DFT results

dissociation of adsorbed AlH3F into adsorbed AlH3 and F on the Al/Ir-terminated IrAl(110) surface
functional: RPBE//rev-vdW-DF2
forward activation barrier from the adsorbed reactant: 1.36 eV

Ca/Nb co-doped tetragonal ZrO2 (P42/nmc) with 3.12% Ca and 6.25% Nb on the cation sites, σ = 0, single SQS configuration, Zr29Nb2CaO64
functional: r2SCAN+rVV10
effective coordination number of oxygen: 3.3
mean interatomic distance from O to its bonded neighbors: 2.143 Å